Simulation summary

Task: estimate the r2SCAN result for a Sn-on-Al substitution (SnAl) in zinc-blende AlP (F-43m, no. 216).
Answer: Q_Bader(Sn), q = +1 1.07 e

Task: estimate the r²SCAN+rVV10 result for a top Sn atom (originally bonded to 6 F) carrying 3 CH3 (the surface has 3 F fewer) on (001)-oriented SnF4 surface (in-plane supercell area: 1.65 nm2) (remark: a state may be metastable).
Answer: atoms-in-molecules (AIM) Bader charge of Sn 1.75 e, total Bader charge on the ligands -0.83 e, outward movement of the Sn atom 2.63 Å, shortest bond length between the Sn atom and the surface 2.20 Å and number of bonds anchoring the tin atom to the surface that remain 1

Q: What does r2SCAN give for a Sn-on-Zn substitution (SnZn) in ZnO?
A: The Q_Bader(Sn), q = +2 is 2.39 e.

Task: estimate the r²SCAN+rVV10 result for a top Sn atom (originally bonded to 5 O and 1 F) carrying 1 H (the surface has 1 F fewer) on fluorinated (110) face of rutile-phase SnO2 carrying 9.3 fluorine atoms per square nanometer (in-plane supercell area: 1.29 nm2) (remark: a state may be metastable; sensitive to the slab's thickness).
Answer: atoms-in-molecules (AIM) Bader charge of Sn 2.32 e, outward movement of the Sn atom 0.08 Å, shortest bond length between the Sn atom and the surface 2.12 Å and number of bonds anchoring the tin atom to the surface that remain 5

Task: estimate the r2SCAN result for a Sn-on-In substitution (SnIn) in InAl7N8 (Cm, no. 8) (chemically ordered alloy).
Answer: Q_Bader(Sn), q = +1 2.02 e

Q: What does r²SCAN+rVV10 give for a Sn-on-In substitution (SnIn) in InAs?
A: The Q_Bader(Sn), q = +1 is 0.86 e.

Q: What does r²SCAN+rVV10 give for a Sn-on-B substitution (SnB) in h-BN?
A: The Q_Bader(Sn), q = +1 is 2.20 e, the Q_Bader(Sn), q = 0 is 1.66 e and the Q_Bader(Sn), q = -1 is 1.22 e.

Task: estimate the r2SCAN result for Sn on In's site in ZnInGaO4 (R3m).
Answer: Q_Bader(Sn), q = +1 2.54 e